Computed values

1. bare monoclinic ZrO2(-111), etch step *ZrF2 + *O + HF(g) → *ZrF2-F + *O-H (HF splitting its H-F bond; once the site has reacted with 2 HF), 1.33 nm² cell: RPBE//r²SCAN+rVV10 (remark: not checked against measurements) adsorption energy before reaction (negative if bound) -0.45 eV
2. adsorbate-free GaAs(001) with the c(4×4)α structure, reaction CBr4(g) → CBr3* + Br* (dissociative adsorption; CBr3 goes to the As atom and Br to the Ga atom) at the two atoms of one dimer (bare Ga and bare As), central dimer of the block, 1.28 nm² surface cell: rev-vdW-DF2//r²SCAN+rVV10 (remark: not checked against measurements) adsorption energy before reaction (negative if bound) -0.71 eV, energy of the product relative to the separated reactants -1.83 eV
3. dimerized silicon (100)-(2×1) with one Si–H bond per dimer atom, reaction Si-H* + SiH4 → Si-SiH3* + H2 (ligand exchange on a hydrogen-ended surface), lateral cell size 1.18 nm²: HSE06-D3(BJ)//r²SCAN+rVV10 with a CCSD(T) cluster correction (remark: not checked against measurements) reactant adsorption energy (negative if bound) -0.27 eV, ΔE_rxn (separated reactants → separated products) -0.15 eV, energy of the adsorbed products relative to the separated reactants, prior to desorption -0.18 eV, energy of desorption of the volatile reaction product 0.03 eV
4. (101)-oriented SiO₂ in the alpha-cristobalite phase with 4.9 surface F atoms per nm², etch step (*O)2SiF2 + CF2(g) → (*O)SiF2-CF2-*O (CF2 inserting into the Si-O back bond; once the site has reacted with 1 HF), 1.63 nm² slab model: HSE06-D3(BJ)//r²SCAN+rVV10 with a CCSD(T) cluster correction (remark: not checked against measurements) reactant adsorption energy (negative if bound) -0.18 eV, E(product) − E(separated reactants) -0.44 eV
5. Cl-terminated Si₀.₅Ge₀.₅(100)-(2×1) surface with one Cl per dimer atom, etch step (*Ge)(*GeCl)(*Si)SiCl + HCl(g) → (*Ge)(*Si)SiCl2 + *GeHCl (HCl breaking the Si-Ge dimer bond), A = 1.22 nm² per surface cell: r²SCAN+rVV10 (remark: not checked against measurements; one random arrangement of the alloy) adsorption energy before reaction (negative if bound) -0.16 eV, E(product) − E(separated reactants) -0.14 eV
6. clean Si(001)-(2×1) with one Ga substituted at the closest like top-layer site that is not bonded to the reaction site, reaction BH3(g) → BH2* + H* (dissociative adsorption) at the two atoms of one dimer (bare Si and bare Si), lateral cell area of 2.36 nm²: r²SCAN+rVV10 (remark: not checked against measurements) adsorption energy before reaction (negative if bound) -2.19 eV, energy of the product relative to the separated reactants -2.15 eV
7. bare Cu(111), reaction EtSH → SEt* + H* (dissociative adsorption), 0.88 nm² cell: RPBE//r²SCAN+rVV10 (remark: not checked against measurements) adsorption energy before reaction (negative if bound) 0.06 eV, energy of the product relative to the separated reactants -0.21 eV, reaction energy at the most stable site found, from separated reactants to product -0.33 eV
8. hydroxylated wurtzite ZnO(0001), with 5.6 bridging OH per nm², reaction O-H* + SiH3(NiPr2) → O-SiH3* + HNiPr2 (first ligand exchange), 1.08 nm² cell: rev-vdW-DF2//r²SCAN+rVV10 (remark: not checked against measurements; other bonds change too; the polar slab has an unscreened field) adsorption energy before reaction (negative if bound) -1.18 eV